Relaxed structures from a DFT study of these cases:
- a Si dangling bond (backed by three O) with added SH near the interface of SiO2 on Si0.75Ge0.25(110) strained to Si
- a Si dangling bond (backed by three O) near the interface of SiO2 on Si0.75Ge0.25(110) strained to Si

They can include metastable forms and reference structures, such as a clean host or a free molecule. Learned potentials proposed many of the starting structures, and made any amorphous part.

A periodic cell (Ge24H6O73SSi128), relaxed in r2SCAN:
232
Lattice="10.8886 0 0 0 11.5491 0 -0.1192 0.8476 31.2664" pbc="T T T"
Si 1.524 0.33 0.643
Si 1.497 4.089 0.565
Si 7.968 6.099 0.627
Si 1.48 7.899 0.625
Si 7.949 2.161 0.671
Si 2.85 6.017 0.729
Si 2.743 9.882 0.708
Si 2.91 2.218 0.805
Si 6.703 4.141 0.843
Si 6.697 8.043 0.828
Si 8.069 9.945 0.791
Si 6.632 0.225 0.868
Si 0.009 0.298 2.509
Si 9.501 2.197 2.484
Si 0.009 4.12 2.464
Si 9.496 6.033 2.461
Ge 0.023 7.954 2.549
Si 9.536 9.922 2.611
Si 4.029 6.054 2.745
Si 3.992 9.909 2.703
Si 5.35 0.251 2.796
Si 4.064 2.194 2.807
Ge 5.417 4.137 2.815
Ge 5.398 8.002 2.793
Si 1.241 0.271 4.545
Si 8.161 2.193 4.481
Si 1.285 4.162 4.493
Si 8.206 6.05 4.494
Si 6.789 0.288 4.626
Si 2.665 6.05 4.624
Si 1.297 7.947 4.602
Ge 2.645 9.902 4.641
Ge 8.19 9.904 4.6
Ge 2.614 2.203 4.651
Si 6.864 4.135 4.665
Si 6.827 7.949 4.671
Si 10.853 0.247 6.512
Ge 9.469 2.171 6.488
Ge -0.02 4.152 6.496
Si 4.082 6.045 6.517
Si 9.499 6.091 6.466
Si -0.024 7.982 6.546
Si 5.457 0.257 6.564
Ge 4.077 2.209 6.595
Si 5.471 4.146 6.558
Si 5.435 7.973 6.57
Si 4.082 9.898 6.566
Si 9.514 9.891 6.58
Ge 8.124 6.063 8.422
Ge 1.347 0.268 8.473
Si 6.79 0.266 8.492
Si 2.703 2.222 8.534
Si 8.124 2.19 8.47
Si 1.336 4.108 8.479
Si 6.775 4.103 8.495
Ge 2.717 6.051 8.48
Si 1.338 7.997 8.474
Si 6.75 8.007 8.524
Si 2.738 9.874 8.503
Si 8.146 9.899 8.496
Si 9.489 2.187 10.392
Si -0.012 4.087 10.406
Si 4.078 6.086 10.433
Ge 9.543 6.062 10.397
Si 0.017 8.019 10.429
Si 9.514 9.9 10.412
Si -0.033 11.82 10.438
Ge 5.405 11.815 10.446
Si 4.013 2.202 10.468
Ge 5.417 4.125 10.461
Si 5.431 7.988 10.478
Si 4.035 9.863 10.47
Si 8.133 2.191 12.317
Si 1.319 4.102 12.347
Si 2.679 2.188 12.396
Si 6.784 4.094 12.414
Ge 2.677 6.065 12.352
Ge 8.135 6.053 12.383
Si 1.307 8.019 12.405
Si 6.746 7.994 12.434
Si 2.707 9.9 12.418
Ge 8.164 9.9 12.384
Si 1.344 11.806 12.361
Si 6.776 11.834 12.399
Ge 9.52 2.216 14.246
Si 4.058 2.171 14.304
Si 5.427 4.072 14.334
Si 0.007 4.152 14.29
Ge 4.104 6.067 14.327
Si 9.528 6.063 14.307
Si 5.418 11.824 14.32
Si -0.029 7.98 14.352
Si 5.428 8.035 14.393
Si 4.031 9.919 14.388
Si 9.487 9.867 14.373
Ge 0.018 11.782 14.352
Si 1.458 4.098 16.143
Ge 8.072 6.055 16.195
Si 2.781 2.168 16.263
Ge 8.198 2.19 16.26
Si 6.737 4.09 16.275
Si 2.73 6.034 16.255
Si 8.082 9.911 16.259
Si 1.357 11.848 16.342
Si 6.752 11.825 16.252
Ge 1.308 7.971 16.359
Si 6.693 8.023 16.389
Si 2.711 9.921 16.377
Si 9.514 5.939 18.047
Si 0.181 4.191 18.051
Si 4.111 2.183 18.219
Si 9.666 2.317 18.162
Si 4.031 5.998 18.195
Si 10.664 7.971 18.244
Si 9.418 9.971 18.167
Si 5.448 11.797 18.21
Si 5.439 4.113 18.251
Si -0.024 11.81 18.273
Si 5.287 7.951 18.364
Si 3.996 9.976 18.384
H 3.183 2.165 19.39
O 8.605 2.742 19.352
O 8.599 5.501 19.355
O 1.039 4.337 19.467
O 3.071 6.028 19.533
O 6.433 11.731 19.53
O 6.384 4.115 19.614
O 8.533 10.11 19.556
O 0.853 11.585 19.652
O 6.088 7.68 19.801
O 3.123 10.271 19.767
Si 7.97 4.119 19.928
Si 1.899 5.346 20.403
Si 0.266 7.918 20.526
Si 7.434 10.87 20.459
Si 1.772 10.639 20.6
O 0.987 6.535 21.009
O 1.073 9.241 21.008
H 9.828 7.961 21.169
Si 6.114 8.201 21.327
O 6.669 9.721 21.305
O 8.329 4.09 21.478
O 8.094 11.921 21.493
O 2.526 4.511 21.619
O 4.64 8.254 22.015
O 1.969 11.427 21.989
O 6.989 7.207 22.285
O 3.107 2.091 22.523
O 4.972 3.965 22.52
Si 3.375 3.677 22.678
Si 8.77 4.587 22.929
Si 7.73 0.839 23
O 6.611 1.999 23.03
O 9.208 6.152 22.992
Si 2.123 0.978 23.163
O 10.019 3.727 23.458
Si 8.111 7.248 23.472
Si 6.101 3.432 23.571
Si 4.469 8.352 23.625
O 9.07 1.291 23.748
O 0.749 1.681 23.662
O 8.458 8.832 23.652
O 7.402 4.371 23.787
O 7.103 11.122 23.75
O 3.255 9.317 24.039
Si 10.247 2.294 24.184
O 2.918 4.041 24.2
O 4.094 6.873 24.195
O 5.857 8.908 24.268
Si 7.279 9.682 24.407
O 2.78 11.835 24.476
H 0.539 9.275 24.822
O 5.34 3.407 25.008
O 7.804 6.819 25.025
O 0.92 10.124 25.048
Si 2.525 10.343 25.058
Si 3.859 3.823 25.505
Si 3.52 6.692 25.704
O 10.141 2.541 25.789
O 1.919 6.971 25.766
O 7.642 9.877 25.971
S 6.09 0.893 26.089
O 10.236 7.178 26.135
O 9.057 4.883 26.34
O 3.879 5.234 26.29
Si 8.771 6.474 26.281
O 3.28 2.683 26.474
O 4.276 7.784 26.592
O 3.123 10.159 26.566
Si 0.77 7.08 26.9
Si 9.487 3.449 26.96
Si 6.76 10.719 27.05
H 5.675 1.455 27.233
Si 4.104 9.168 27.39
O 8.074 7.048 27.619
O 5.547 9.816 27.564
O 8.18 2.804 27.674
O 1.426 1.347 27.791
O 1.02 8.388 27.805
Si 2.688 2.334 27.923
O 0.882 5.844 27.914
O 10.528 3.626 28.19
O 7.569 11.028 28.406
O 9.938 12.1 28.581
O 2.223 3.7 28.666
O 9.723 9.495 28.708
O 3.791 1.558 28.827
Si 0.83 4.515 28.809
O 3.718 8.73 28.91
Si 7.515 3.364 29.037
O 7.462 4.961 28.976
Si 7.417 6.56 29.005
Si 0.402 9.228 29.026
Si 0.611 12.167 28.973
O 5.977 2.878 29.122
O 5.884 7.079 29.111
O 1.171 10.652 29.128
Si 8.992 10.89 29.096
Si 4.819 2.116 29.943
Si 4.732 7.916 29.891
O 8.309 7.043 30.285
O 0.744 1.376 30.399
O 8.357 2.903 30.354
O 0.585 4.873 30.369
O 0.536 8.517 30.472
O 3.817 6.889 30.745
O 8.878 10.948 30.703
O 5.51 0.938 30.805
H 3.577 10.763 30.841
O 3.994 3.094 30.928
O 5.487 8.977 30.852
H 5.613 5.008 30.992

A periodic cell (Ge24H6O73SSi128), relaxed in r2SCAN:
232
Lattice="10.8886 0 0 0 11.5491 0 -0.1192 0.8476 31.2664" pbc="T T T"
Si 1.524 0.323 0.643
Si 1.493 4.085 0.569
Si 7.97 6.087 0.636
Si 1.491 7.897 0.622
Si 7.95 2.149 0.653
Si 2.849 6.009 0.742
Si 2.75 9.88 0.712
Si 6.634 0.214 0.84
Si 2.909 2.213 0.801
Si 6.706 4.129 0.84
Si 6.703 8.031 0.849
Si 8.076 9.928 0.793
Si 0.011 0.294 2.512
Si 9.501 2.19 2.475
Si 0.009 4.113 2.468
Si 9.501 6.027 2.464
Ge 0.023 7.953 2.54
Si 9.536 9.92 2.617
Si 3.995 9.905 2.707
Si 5.358 0.244 2.78
Si 4.063 2.184 2.804
Ge 5.419 4.125 2.814
Si 4.033 6.044 2.753
Ge 5.396 7.995 2.806
Si 1.242 0.267 4.548
Si 8.163 2.188 4.476
Si 1.287 4.154 4.495
Si 8.208 6.045 4.495
Si 6.788 0.284 4.619
Si 2.665 6.044 4.627
Si 1.298 7.943 4.596
Ge 2.646 9.899 4.642
Ge 8.19 9.901 4.604
Ge 2.618 2.196 4.652
Si 6.866 4.129 4.664
Si 6.829 7.944 4.678
Si 10.854 0.244 6.514
Ge 9.469 2.166 6.487
Ge -0.019 4.147 6.497
Si 4.082 6.041 6.519
Si 9.501 6.087 6.466
Si -0.023 7.979 6.542
Si 5.458 0.254 6.559
Ge 4.079 2.206 6.596
Si 5.472 4.143 6.557
Si 5.436 7.97 6.575
Si 4.082 9.896 6.567
Si 9.515 9.888 6.582
Ge 8.125 6.061 8.423
Ge 1.348 0.267 8.475
Si 6.791 0.264 8.489
Si 2.704 2.22 8.535
Si 8.125 2.188 8.47
Si 1.336 4.106 8.481
Si 6.776 4.101 8.494
Ge 2.718 6.049 8.482
Si 1.339 7.995 8.473
Si 6.751 8.005 8.528
Si 2.739 9.873 8.504
Si 8.147 9.897 8.498
Si 9.49 2.186 10.393
Si -0.012 4.086 10.407
Si 4.078 6.085 10.434
Ge 9.544 6.062 10.397
Si 0.018 8.019 10.428
Si 9.515 9.9 10.413
Si -0.033 11.82 10.44
Ge 5.406 11.814 10.444
Si 4.013 2.202 10.468
Ge 5.418 4.125 10.46
Si 5.431 7.987 10.482
Si 4.036 9.862 10.472
Si 8.134 2.192 12.32
Si 1.319 4.103 12.348
Si 2.679 2.188 12.396
Si 6.785 4.095 12.413
Ge 2.677 6.065 12.353
Ge 8.136 6.055 12.384
Si 1.308 8.02 12.404
Si 6.747 7.994 12.438
Si 2.707 9.9 12.42
Ge 8.165 9.9 12.385
Si 1.344 11.806 12.363
Si 6.777 11.834 12.399
Si 4.058 2.173 14.304
Ge 9.519 2.217 14.252
Si 5.427 4.074 14.331
Si 0.007 4.153 14.291
Ge 4.105 6.069 14.327
Si 9.529 6.066 14.308
Si 5.418 11.826 14.319
Si -0.028 7.983 14.352
Si 5.428 8.037 14.398
Si 4.032 9.921 14.391
Si 9.487 9.869 14.373
Ge 0.018 11.784 14.355
Si 1.46 4.101 16.143
Ge 8.071 6.058 16.196
Si 2.782 2.171 16.263
Ge 8.195 2.192 16.266
Si 6.736 4.093 16.272
Si 2.732 6.037 16.255
Si 8.081 9.914 16.259
Si 6.749 11.827 16.254
Si 1.358 11.853 16.344
Ge 1.313 7.975 16.358
Si 6.692 8.026 16.396
Si 2.714 9.927 16.383
Si 0.181 4.195 18.048
Si 9.514 5.944 18.045
Si 4.111 2.188 18.219
Si 9.664 2.324 18.169
Si 5.438 4.118 18.245
Si 4.031 6.003 18.195
Si 10.668 7.974 18.239
Si 9.424 9.975 18.161
Si 5.449 11.802 18.216
Si -0.024 11.817 18.274
Si 5.285 7.956 18.375
Si 3.994 9.981 18.396
H 3.183 2.171 19.39
O 8.619 2.756 19.371
O 8.603 5.512 19.357
O 1.038 4.338 19.466
O 3.071 6.029 19.534
O 6.448 11.746 19.527
O 6.385 4.12 19.605
O 8.542 10.112 19.552
O 0.848 11.59 19.659
O 6.075 7.684 19.818
O 3.115 10.271 19.778
Si 7.968 4.133 19.931
Si 1.898 5.347 20.401
Si 0.259 7.915 20.522
Si 7.448 10.881 20.453
Si 1.76 10.638 20.606
O 0.986 6.537 21.006
O 1.054 9.243 21.017
H 9.818 7.948 21.162
Si 6.116 8.22 21.339
O 6.677 9.736 21.297
O 8.296 4.12 21.488
O 8.121 11.928 21.485
O 2.523 4.51 21.617
O 4.652 8.288 22.044
O 1.942 11.417 22.006
O 6.991 7.23 22.298
O 3.095 2.087 22.515
O 4.969 3.96 22.518
Si 3.371 3.674 22.674
Si 8.75 4.598 22.941
Si 7.733 0.835 22.99
O 6.619 1.998 23.014
O 9.195 6.16 23.017
Si 2.113 0.982 23.166
O 10.001 3.725 23.445
Si 8.105 7.268 23.492
Si 6.094 3.418 23.566
O 0.734 1.677 23.667
Si 4.484 8.368 23.655
O 8.463 8.849 23.674
O 7.094 11.122 23.723
O 9.058 1.286 23.776
O 7.388 4.363 23.808
O 3.275 9.341 24.064
Si 10.236 2.303 24.186
O 2.921 4.033 24.196
O 4.096 6.884 24.201
O 5.868 8.916 24.318
Si 7.285 9.711 24.428
H 0.487 9.674 24.476
O 2.76 11.835 24.481
O 5.33 3.335 25
O 7.781 6.833 25.037
Si 2.548 10.35 25.102
O 0.974 9.992 25.24
Si 3.859 3.793 25.503
Si 3.485 6.653 25.69
O 1.878 6.865 25.729
O 10.128 2.563 25.79
O 7.691 9.949 25.977
O 10.208 7.208 26.144
H 6.925 1.546 26.319
O 9.044 4.903 26.344
O 3.915 5.21 26.269
Si 8.754 6.497 26.293
S 5.792 0.828 26.369
O 3.229 2.683 26.469
O 4.161 7.753 26.623
O 3.183 10.214 26.597
Si 0.757 7.085 26.873
Si 9.478 3.473 26.963
Si 6.75 10.677 27.093
Si 4.093 9.143 27.41
O 5.594 9.669 27.516
O 8.156 2.806 27.643
O 8.049 7.067 27.627
O 1.387 1.368 27.793
O 1.082 8.382 27.779
Si 2.656 2.349 27.93
O 0.82 5.865 27.921
O 10.496 3.635 28.208
O 7.58 10.958 28.438
O 9.927 12.067 28.591
O 2.195 3.727 28.656
O 9.765 9.457 28.695
Si 0.801 4.536 28.814
O 3.733 1.572 28.855
O 3.727 8.755 28.945
Si 7.491 3.363 29.021
O 7.481 4.961 28.962
Si 7.408 6.559 29.012
Si 0.451 9.212 29.001
Si 0.602 12.158 28.974
O 5.95 2.914 29.116
O 5.871 7.062 29.127
O 1.193 10.652 29.107
Si 9.014 10.832 29.108
Si 4.809 2.119 29.925
Si 4.733 7.912 29.912
O 8.341 2.888 30.329
O 8.301 7.042 30.292
O 0.727 1.357 30.406
O 0.569 4.881 30.379
O 0.587 8.504 30.449
O 8.908 10.878 30.716
O 5.518 0.938 30.774
O 3.813 6.884 30.756
O 4.004 3.091 30.939
O 5.497 8.966 30.871
H 3.589 10.766 30.85
H 5.618 5.006 30.988

A periodic cell (Ge24H6O73SSi128), relaxed in r2SCAN:
232
Lattice="10.8886 0 0 0 11.5491 0 -0.1192 0.8476 31.2664" pbc="T T T"
Si 1.521 0.319 0.649
Si 1.507 4.08 0.568
Si 7.97 6.096 0.638
Si 1.493 7.889 0.631
Si 7.952 2.158 0.674
Si 2.862 6.009 0.73
Si 2.748 9.876 0.715
Si 2.912 2.203 0.807
Si 6.705 4.137 0.846
Si 6.701 8.039 0.843
Si 8.078 9.934 0.799
Si 6.638 0.217 0.853
Si 0.009 0.293 2.516
Si 9.504 2.193 2.487
Si 0.015 4.115 2.466
Si 9.501 6.027 2.466
Ge 0.026 7.95 2.548
Si 9.539 9.917 2.621
Si 4.036 6.044 2.748
Si 3.995 9.904 2.709
Si 5.359 0.243 2.787
Si 4.067 2.184 2.809
Ge 5.421 4.127 2.82
Ge 5.398 7.996 2.803
Si 8.165 2.188 4.485
Si 1.289 4.156 4.495
Si 8.209 6.044 4.498
Si 1.244 0.266 4.55
Si 6.791 0.283 4.624
Si 2.667 6.044 4.624
Si 1.3 7.942 4.602
Ge 2.646 9.898 4.645
Ge 8.191 9.898 4.607
Ge 2.619 2.196 4.653
Si 6.868 4.128 4.67
Si 6.83 7.943 4.677
Si 10.855 0.242 6.516
Ge 9.471 2.165 6.492
Ge -0.018 4.146 6.498
Si 4.083 6.04 6.518
Si 9.502 6.086 6.469
Si -0.022 7.977 6.547
Si 5.459 0.253 6.563
Ge 4.079 2.204 6.598
Si 5.472 4.142 6.561
Si 5.436 7.968 6.575
Si 4.083 9.894 6.569
Si 9.516 9.886 6.584
Ge 8.125 6.059 8.424
Ge 1.348 0.264 8.477
Si 6.791 0.261 8.492
Si 2.704 2.217 8.537
Si 8.125 2.186 8.473
Si 1.337 4.104 8.482
Si 6.776 4.099 8.498
Ge 2.718 6.047 8.482
Si 1.339 7.992 8.476
Si 6.751 8.002 8.528
Si 2.739 9.87 8.505
Si 8.147 9.895 8.499
Si 9.489 2.183 10.395
Si -0.013 4.082 10.407
Si 4.077 6.082 10.435
Ge 9.543 6.058 10.399
Si 0.017 8.015 10.43
Si 9.514 9.896 10.415
Si -0.034 11.816 10.441
Ge 5.405 11.81 10.446
Si 4.013 2.198 10.47
Ge 5.417 4.121 10.463
Si 5.43 7.983 10.481
Si 4.035 9.858 10.473
Si 8.132 2.187 12.32
Si 1.318 4.098 12.348
Si 2.677 2.184 12.397
Si 6.783 4.09 12.416
Ge 8.135 6.049 12.385
Ge 2.676 6.061 12.353
Si 1.306 8.015 12.406
Si 6.745 7.989 12.437
Si 2.705 9.896 12.42
Ge 8.163 9.895 12.386
Si 1.343 11.802 12.363
Si 6.775 11.829 12.401
Ge 9.518 2.211 14.25
Si 4.056 2.167 14.305
Si 0.004 4.147 14.29
Si 5.424 4.068 14.333
Ge 4.101 6.063 14.328
Si 9.526 6.059 14.309
Si 5.416 11.82 14.32
Si -0.03 7.976 14.354
Si 5.425 8.031 14.396
Si 4.029 9.915 14.39
Si 9.485 9.862 14.375
Ge 0.016 11.777 14.354
Si 1.456 4.093 16.141
Ge 8.067 6.051 16.195
Si 2.779 2.163 16.264
Ge 8.193 2.185 16.262
Si 6.732 4.086 16.274
Si 2.727 6.029 16.255
Si 8.078 9.906 16.26
Si 1.355 11.844 16.343
Si 6.747 11.82 16.254
Ge 1.306 7.966 16.36
Si 6.689 8.018 16.392
Si 2.71 9.917 16.381
Si 0.174 4.187 18.044
Si 9.508 5.935 18.045
Si 4.108 2.177 18.221
Si 9.661 2.313 18.164
Si 5.435 4.108 18.249
Si 4.026 5.992 18.196
Si 10.661 7.966 18.243
Si 9.416 9.967 18.165
Si 5.446 11.792 18.214
Si -0.028 11.806 18.271
Si 5.283 7.943 18.369
Si 3.994 9.97 18.39
H 3.179 2.159 19.391
O 8.61 2.74 19.362
O 8.599 5.498 19.357
O 1.029 4.333 19.461
O 3.065 6.019 19.534
O 6.436 11.728 19.531
O 6.382 4.109 19.609
O 8.534 10.104 19.557
O 0.848 11.581 19.651
O 6.08 7.665 19.807
O 3.118 10.265 19.771
Si 7.966 4.117 19.93
Si 1.888 5.341 20.399
Si 0.257 7.913 20.526
Si 7.434 10.864 20.459
Si 1.764 10.633 20.599
O 0.979 6.531 21.007
O 1.064 9.236 21.008
H 9.819 7.954 21.17
Si 6.11 8.194 21.33
O 6.665 9.713 21.298
O 8.309 4.096 21.483
O 8.096 11.91 21.498
O 2.505 4.498 21.614
O 4.638 8.25 22.023
O 1.957 11.422 21.989
O 6.981 7.204 22.295
O 3.094 2.085 22.538
O 4.955 3.962 22.506
Si 3.359 3.675 22.677
Si 8.75 4.581 22.938
Si 7.714 0.826 23.002
O 6.601 1.994 23.012
O 9.195 6.145 23.008
Si 2.107 0.97 23.166
O 9.992 3.707 23.461
Si 8.102 7.248 23.484
Si 6.083 3.422 23.554
Si 4.463 8.34 23.632
O 0.734 1.664 23.676
O 8.441 8.834 23.661
O 7.053 11.115 23.73
O 9.051 1.268 23.766
O 7.377 4.366 23.792
O 3.232 9.289 24.035
Si 10.227 2.277 24.192
O 2.901 4.049 24.195
O 4.102 6.857 24.201
O 5.839 8.909 24.291
Si 7.263 9.692 24.413
O 2.779 11.811 24.471
H 0.473 9.278 24.856
O 5.305 3.355 24.979
O 7.799 6.819 25.038
O 0.883 10.132 25.005
Si 2.489 10.317 25.041
Si 3.841 3.802 25.498
H 5.225 12.118 25.6
Si 3.515 6.664 25.704
O 10.125 2.534 25.797
O 1.911 6.929 25.754
O 7.649 9.912 25.967
O 10.238 7.18 26.136
O 3.89 5.209 26.287
Si 8.772 6.476 26.29
S 6.186 1.081 26.389
O 9.058 4.884 26.351
O 3.242 2.662 26.455
O 4.242 7.761 26.609
O 3.08 10.139 26.551
Si 0.775 7.066 26.896
Si 9.485 3.448 26.97
Si 6.771 10.742 27.063
Si 4.082 9.164 27.373
O 5.516 9.844 27.448
O 8.084 7.06 27.627
O 8.181 2.803 27.69
O 1.415 1.342 27.799
O 1.053 8.378 27.79
Si 2.685 2.324 27.923
O 0.871 5.84 27.922
O 10.531 3.618 28.195
O 7.579 10.948 28.435
O 9.935 12.063 28.588
O 2.227 3.699 28.657
O 9.753 9.456 28.712
O 3.782 1.555 28.831
Si 0.833 4.507 28.813
O 3.746 8.763 28.912
O 7.487 4.972 28.979
Si 7.427 6.57 29.013
Si 0.436 9.207 29.022
Si 0.61 12.151 28.979
Si 7.513 3.374 29.051
O 5.894 7.092 29.11
O 1.188 10.64 29.126
Si 9.011 10.839 29.111
O 5.974 2.922 29.159
Si 4.825 2.109 29.931
Si 4.742 7.926 29.893
O 8.313 7.054 30.296
O 0.733 1.356 30.407
O 8.368 2.909 30.36
O 0.592 4.863 30.373
O 0.578 8.492 30.464
O 3.816 6.899 30.734
O 8.903 10.899 30.718
O 5.527 0.928 30.785
O 3.996 3.069 30.936
O 5.497 8.978 30.863
H 3.583 10.763 30.85
H 5.613 5.008 30.997

A periodic cell (Ge24H6O73SSi128), relaxed in HSE06:
232
Lattice="10.8886 0 0 0 11.5491 0 -0.1192 0.8476 31.2664" pbc="T T T"
Si 1.509 4.086 0.573
Si 7.967 6.103 0.647
Si 1.523 0.322 0.672
Si 7.95 2.171 0.694
Si 2.863 6.019 0.732
Si 1.493 7.897 0.654
Si 2.748 9.881 0.742
Si 2.911 2.209 0.821
Si 8.065 9.945 0.809
Si 6.633 0.232 0.871
Si 6.702 4.147 0.864
Si 6.696 8.045 0.854
Si 0.005 0.301 2.529
Si 9.504 2.202 2.502
Si 0.013 4.124 2.47
Si 9.497 6.032 2.475
Ge 0.021 7.956 2.564
Si 9.536 9.926 2.624
Si 3.995 9.912 2.729
Si 5.355 0.251 2.803
Si 4.068 2.191 2.819
Ge 5.42 4.135 2.837
Si 4.033 6.05 2.753
Ge 5.394 8.001 2.815
Si 8.163 2.194 4.492
Si 1.286 4.166 4.497
Si 8.209 6.05 4.504
Si 1.238 0.272 4.558
Si 6.79 0.291 4.633
Si 2.666 6.051 4.628
Si 1.298 7.947 4.613
Ge 8.19 9.905 4.611
Ge 2.613 2.203 4.659
Si 6.871 4.136 4.682
Si 6.831 7.947 4.686
Ge 2.643 9.905 4.66
Si 10.853 0.245 6.521
Ge 9.47 2.17 6.497
Ge -0.019 4.153 6.5
Si 4.084 6.046 6.517
Si 9.501 6.094 6.47
Si 5.46 0.258 6.568
Ge 4.08 2.211 6.6
Si 5.473 4.149 6.565
Si -0.024 7.984 6.553
Si 5.436 7.973 6.579
Si 4.087 9.899 6.577
Si 9.516 9.891 6.588
Ge 8.123 6.065 8.423
Ge 1.35 0.268 8.477
Si 6.792 0.267 8.493
Si 2.703 2.224 8.537
Si 8.123 2.191 8.475
Si 1.337 4.108 8.482
Si 6.775 4.104 8.499
Ge 2.718 6.053 8.48
Si 1.34 8 8.476
Si 6.749 8.01 8.529
Si 2.741 9.874 8.508
Si 8.146 9.9 8.499
Si 9.489 2.188 10.391
Si -0.012 4.085 10.404
Si 4.079 6.09 10.431
Ge 9.546 6.064 10.394
Si 0.018 8.024 10.426
Si 9.514 9.902 10.41
Si -0.035 11.821 10.437
Ge 5.403 11.815 10.444
Si 4.011 2.203 10.468
Ge 5.415 4.126 10.461
Si 5.431 7.989 10.48
Si 4.036 9.861 10.473
Si 8.132 2.192 12.312
Si 1.319 4.102 12.341
Ge 2.674 6.068 12.347
Si 2.675 2.188 12.39
Si 6.785 4.094 12.409
Ge 8.136 6.055 12.377
Si 1.306 8.025 12.4
Si 6.745 7.995 12.433
Si 2.706 9.901 12.415
Ge 8.163 9.901 12.381
Si 1.345 11.805 12.353
Si 6.777 11.836 12.396
Ge 9.523 2.216 14.237
Si 4.056 2.171 14.291
Si 5.423 4.071 14.319
Si 0.008 4.154 14.28
Ge 4.104 6.069 14.32
Si 9.532 6.066 14.297
Si -0.028 7.982 14.344
Ge 0.018 11.78 14.343
Si 5.415 11.825 14.311
Si 5.426 8.04 14.389
Si 4.03 9.921 14.381
Si 9.486 9.865 14.369
Si 1.464 4.098 16.126
Si 2.784 2.168 16.247
Ge 8.195 2.19 16.248
Si 6.738 4.089 16.249
Si 2.73 6.035 16.249
Ge 8.065 6.059 16.176
Si 8.076 9.912 16.25
Si 6.749 11.825 16.24
Si 1.362 11.85 16.326
Ge 1.306 7.972 16.351
Si 6.686 8.027 16.384
Si 2.711 9.923 16.367
Si 0.18 4.197 18.026
Si 9.51 5.939 18.022
Si 9.671 2.322 18.145
Si 4.118 2.182 18.196
Si 5.448 4.107 18.22
Si 4.036 5.987 18.184
Si 10.651 7.974 18.226
Si 9.415 9.98 18.152
Si -0.023 11.816 18.248
Si 5.447 11.794 18.198
Si 5.277 7.949 18.362
Si 3.991 9.978 18.376
O 8.605 5.495 19.33
H 3.193 2.174 19.366
O 8.633 2.745 19.35
O 1.03 4.345 19.442
O 3.093 5.985 19.529
O 8.542 10.133 19.544
O 6.429 11.725 19.516
O 6.397 4.101 19.574
O 0.851 11.595 19.626
O 6.074 7.676 19.797
O 3.117 10.286 19.752
Si 7.977 4.118 19.906
Si 1.895 5.339 20.385
Si 7.433 10.873 20.446
Si 0.266 7.921 20.503
Si 1.76 10.649 20.576
O 1.004 6.548 20.973
O 1.066 9.248 20.972
H 9.839 7.952 21.166
Si 6.117 8.199 21.32
O 6.674 9.713 21.277
O 8.308 4.106 21.46
O 8.077 11.92 21.491
O 2.48 4.498 21.615
O 4.649 8.253 22.016
O 1.931 11.431 21.972
O 6.989 7.216 22.287
O 3.054 2.087 22.534
O 4.926 3.945 22.495
Si 3.331 3.671 22.674
Si 8.728 4.582 22.92
Si 7.695 0.825 22.997
O 6.588 1.994 23.01
O 9.184 6.141 23
Si 2.071 0.969 23.157
Si 6.06 3.421 23.54
O 9.954 3.698 23.458
Si 8.102 7.25 23.482
Si 4.47 8.345 23.622
O 0.699 1.66 23.669
O 8.444 8.834 23.659
O 7.036 11.108 23.715
O 9.027 1.26 23.77
O 7.344 4.379 23.756
O 3.252 9.31 24.015
Si 10.197 2.274 24.192
O 2.888 4.048 24.194
O 4.085 6.874 24.197
O 5.85 8.895 24.28
Si 7.263 9.691 24.402
O 2.743 11.81 24.459
H 0.501 9.235 24.79
O 5.292 3.356 24.968
O 7.815 6.822 25.038
O 0.886 10.089 24.982
Si 2.484 10.311 25.024
Si 3.833 3.808 25.493
H 5.251 12.159 25.599
Si 3.518 6.679 25.704
O 10.102 2.537 25.794
O 1.918 6.95 25.778
O 7.646 9.924 25.951
O 10.244 7.166 26.157
O 3.892 5.219 26.271
Si 8.775 6.475 26.298
S 6.223 1.109 26.38
O 9.044 4.883 26.356
O 3.237 2.677 26.46
O 3.071 10.127 26.532
O 4.26 7.769 26.603
Si 0.779 7.073 26.918
Si 9.483 3.455 26.975
Si 6.782 10.763 27.045
Si 4.093 9.176 27.357
O 5.507 9.889 27.416
O 8.083 7.055 27.634
O 8.193 2.814 27.719
O 1.43 1.343 27.83
O 1.04 8.38 27.819
Si 2.694 2.334 27.931
O 0.892 5.849 27.939
O 10.546 3.634 28.181
O 7.593 10.95 28.415
O 9.947 12.064 28.608
O 2.232 3.704 28.663
O 9.754 9.464 28.743
O 3.803 1.577 28.83
Si 0.843 4.513 28.818
O 3.773 8.78 28.898
O 7.484 4.981 28.998
Si 7.429 6.576 29.023
Si 0.433 9.213 29.048
Si 0.619 12.15 29.002
Si 7.522 3.387 29.076
O 5.899 7.101 29.12
O 1.191 10.641 29.147
Si 9.009 10.848 29.12
O 5.987 2.931 29.188
Si 4.828 2.124 29.946
Si 4.747 7.939 29.894
O 8.309 7.057 30.309
O 0.739 1.347 30.431
O 8.373 2.932 30.387
O 0.601 4.859 30.379
O 0.577 8.508 30.491
O 3.808 6.924 30.732
O 8.867 10.916 30.719
O 5.52 0.945 30.807
O 3.987 3.075 30.946
O 5.499 8.981 30.872
H 3.585 10.767 30.88
H 5.606 5.015 31.018
